Computed values

Q: What does vdW-DF-cx give for tetragonal Sn2CuIn (P4/mmm) (remark: doubtful)?
A: The mean carrier speed at the Fermi energy is 10.12 10⁵ m/s.

Q: What does LDA give for monoclinic InZn2 (C2/m) (remark: doubtful)?
A: The mean carrier speed at the Fermi energy is 15.10 10⁵ m/s.

Q: What does PBEsol give for L12 TiPt3?
A: The mean carrier speed at the Fermi energy is 2.447 10⁵ m/s, the direction-averaged Drude plasma frequency is 2.550 eV and the directionally averaged resistivity–mean free path product is 33.98 10⁻¹⁶ Ω m².

Q: What does PBEsol give for RuPt3 (Pmmm) (remark: doubtful)?
A: The mean carrier speed at the Fermi energy is 3.424 10⁵ m/s.

Task: estimate the MS-B86bl result for tetragonal ZrAuLi (I4mm) (at the lattice parameters of ZrAuCu).
Answer: mean carrier speed at the Fermi energy 2.005 10⁵ m/s

Task: estimate the PBEsol result for hexagonal LaIrNi (P-6m2).
Answer: mean carrier speed at the Fermi energy 1.802 10⁵ m/s, G_Hill 42.62 GPa, VRH Young's modulus 114.8 GPa, elastic stiffness coefficient c11 232.1 GPa, elastic stiffness coefficient c12 146.5 GPa and elastic stiffness coefficient c13 68.93 GPa

Q: What does r2SCAN give for tetragonal SrZrAu2 (P4/mmm) (at the lattice parameters of SrZrPd2) (remark: doubtful)?
A: The mean carrier speed at the Fermi energy is 3.567 10⁵ m/s.

Task: estimate the LDA result for hexagonal YAl2 (yttrium dialuminide) (P6/mmm).
Answer: mean carrier speed at the Fermi energy 6.134 10⁵ m/s

Q: What does HSE06 give for rhombohedral BaCu3 (R-3m) (at the lattice parameters of BaPt3) (remark: doubtful)?
A: The mean carrier speed at the Fermi energy is 6.652 10⁵ m/s.

Task: estimate the BLYP result for tetragonal Ir2CdAl (P4/mmm) (at the lattice parameters of Ir2ZnAl) (remark: doubtful).
Answer: mean carrier speed at the Fermi energy 7.754 10⁵ m/s

Task: estimate the r2SCAN+rVV10 result for Mg2ZnIn (Cmmm) (on the lattice of Mg2AuIn) (remark: doubtful).
Answer: mean carrier speed at the Fermi energy 10.24 10⁵ m/s

Task: estimate the SCAN result for tetragonal La2InGe (P4/mmm) (remark: doubtful).
Answer: mean carrier speed at the Fermi energy 3.716 10⁵ m/s